DFT results

According to r2SCAN, CaAgIn3 (P2_1/m) has a reflectance (450 nm) of 68 %, a reflectance (550 nm) of 69 %, a reflectance (633 nm) of 68 % and a reflectance (650 nm) of 68 %.

According to r²SCAN+rVV10, SrSb2 (P2_1/m) has a reflectance (450 nm) of 51 %, a reflectance (550 nm) of 47 %, a reflectance (633 nm) of 46 % and a reflectance (650 nm) of 46 %.

According to r2SCAN, Sc2FePd (P4/mmm) has a reflectance (450 nm) of 42 %, a reflectance (550 nm) of 49 %, a reflectance (633 nm) of 58 % and a reflectance (650 nm) of 59 %.

According to r2SCAN, CaLa2Ag6 (P6/mmm) has a reflectance (450 nm) of 49 %, a reflectance (550 nm) of 62 %, a reflectance (633 nm) of 68 % and a reflectance (650 nm) of 69 %.

At the r2SCAN level, VRhPtZn (P4mm) shows a reflectance (450 nm) of 57 %, a reflectance (550 nm) of 61 %, a reflectance (633 nm) of 63 % and a reflectance (650 nm) of 63 %.

According to r2SCAN, AgAl4 (I4/mmm) has a reflectance (450 nm) of 86 %, a reflectance (550 nm) of 82 %, a reflectance (633 nm) of 80 % and a reflectance (650 nm) of 80 %.

According to r2SCAN, Li4RhPdTl2 (P-4m2) has a reflectance (450 nm) of 54 %, a reflectance (550 nm) of 62 %, a reflectance (633 nm) of 67 % and a reflectance (650 nm) of 69 %.

At the r2SCAN level, Heusler ScCu2Ga (Fm-3m) shows a reflectance (450 nm) of 43 %, a reflectance (550 nm) of 47 %, a reflectance (633 nm) of 51 % and a reflectance (650 nm) of 52 %.

According to r2SCAN, ZrPd4Zn5 (P4/mmm) has a reflectance (450 nm) of 44 %, a reflectance (550 nm) of 56 %, a reflectance (633 nm) of 65 % and a reflectance (650 nm) of 67 %.

At the r2SCAN level, Nb4CoGa (P4/mcc) shows a reflectance (450 nm) of 55 %, a reflectance (550 nm) of 57 %, a reflectance (633 nm) of 61 % and a reflectance (650 nm) of 61 %.

According to r2SCAN, IrPd2Pt3 (C2/m) has a reflectance (450 nm) of 73 %, a reflectance (550 nm) of 77 %, a reflectance (633 nm) of 79 % and a reflectance (650 nm) of 80 %.

At the r2SCAN level, Ca2Zn6Si3 (P-62m) shows a reflectance (450 nm) of 57 %, a reflectance (550 nm) of 52 %, a reflectance (633 nm) of 48 % and a reflectance (650 nm) of 47 %.

At the r2SCAN level, YRh6Ge4 (P-6m2) shows a reflectance (450 nm) of 51 %, a reflectance (550 nm) of 49 %, a reflectance (633 nm) of 55 % and a reflectance (650 nm) of 56 %.

At the r2SCAN level, Ca2Zn3GaGe4 (P-4m2) shows a reflectance (450 nm) of 56 %, a reflectance (550 nm) of 55 %, a reflectance (633 nm) of 57 % and a reflectance (650 nm) of 57 %.

At the r2SCAN level, ZrMn4Si2 (P4_2/mnm) shows a reflectance (450 nm) of 50 %, a reflectance (550 nm) of 51 %, a reflectance (633 nm) of 52 % and a reflectance (650 nm) of 53 %.

According to r2SCAN, Sc4Pd3 (R-3m) has a reflectance (450 nm) of 25 %, a reflectance (550 nm) of 48 %, a reflectance (633 nm) of 56 % and a reflectance (650 nm) of 55 %.

At the r²SCAN+rVV10 level, ScPSe3 (R-3) shows a reflectance (450 nm) of 33 %, a reflectance (550 nm) of 23 %, a reflectance (633 nm) of 18 % and a reflectance (650 nm) of 17 %.

According to r2SCAN, SrNiGa3 (Cmcm) has a reflectance (450 nm) of 46 %, a reflectance (550 nm) of 57 %, a reflectance (633 nm) of 61 % and a reflectance (650 nm) of 62 %.

According to r²SCAN+rVV10, La3Sb2Te (P-3m1) has a reflectance (450 nm) of 35 %, a reflectance (550 nm) of 35 %, a reflectance (633 nm) of 33 % and a reflectance (650 nm) of 33 %.

At the r2SCAN level, WRh2Pd4 (C2/m) shows a reflectance (450 nm) of 70 %, a reflectance (550 nm) of 69 %, a reflectance (633 nm) of 67 % and a reflectance (650 nm) of 67 %.

At the r2SCAN level, Mg2IrAl3 (P6_3/mmc) shows a reflectance (450 nm) of 57 %, a reflectance (550 nm) of 51 %, a reflectance (633 nm) of 47 % and a reflectance (650 nm) of 48 %.

At the r2SCAN level, Mg14SnSi (P-6m2) shows a reflectance (450 nm) of 85 %, a reflectance (550 nm) of 85 %, a reflectance (633 nm) of 85 % and a reflectance (650 nm) of 85 %.

According to r2SCAN, Zr6MoIn (R-3) has a reflectance (450 nm) of 55 %, a reflectance (550 nm) of 59 %, a reflectance (633 nm) of 59 % and a reflectance (650 nm) of 60 %.

At the r2SCAN level, YZnSn (P6_3/mmc) shows a reflectance (450 nm) of 52 %, a reflectance (550 nm) of 51 %, a reflectance (633 nm) of 58 % and a reflectance (650 nm) of 58 %.

At the r2SCAN level, Ba5Mg4Ag (P4/mmm) shows a reflectance (450 nm) of 51 %, a reflectance (550 nm) of 50 %, a reflectance (633 nm) of 43 % and a reflectance (650 nm) of 42 %.

At the r2SCAN level, Cu2AgAu9 (P4/mmm) shows a reflectance (450 nm) of 46 %, a reflectance (550 nm) of 57 %, a reflectance (633 nm) of 80 % and a reflectance (650 nm) of 84 %.

According to r2SCAN, Sc4Au3Al (R-3m) has a reflectance (450 nm) of 43 %, a reflectance (550 nm) of 44 %, a reflectance (633 nm) of 46 % and a reflectance (650 nm) of 45 %.

At the r2SCAN level, Sr3Pd2Pt7 (R-3m) shows a reflectance (450 nm) of 56 %, a reflectance (550 nm) of 63 %, a reflectance (633 nm) of 64 % and a reflectance (650 nm) of 64 %.

According to r2SCAN, SrMgInGe2 (I-4m2) has a reflectance (450 nm) of 56 %, a reflectance (550 nm) of 52 %, a reflectance (633 nm) of 50 % and a reflectance (650 nm) of 49 %.

At the r2SCAN level, Sc5Mg2RhPt2 (P4/mbm) shows a reflectance (450 nm) of 49 %, a reflectance (550 nm) of 54 %, a reflectance (633 nm) of 54 % and a reflectance (650 nm) of 55 %.

According to r2SCAN, Sr2AuGe2 (C2/m) has a reflectance (450 nm) of 47 %, a reflectance (550 nm) of 42 %, a reflectance (633 nm) of 39 % and a reflectance (650 nm) of 39 %.

At the r2SCAN level, Ta4Ni9Cu3 (Pmm2) shows a reflectance (450 nm) of 56 %, a reflectance (550 nm) of 54 %, a reflectance (633 nm) of 54 % and a reflectance (650 nm) of 54 %.